{"compound": "Al2LiPt", "space_group": "Fm-3m", "method": "revTPSS", "density of states within about 0.4 eV of the Fermi energy [states/eV per atom]": 0.213}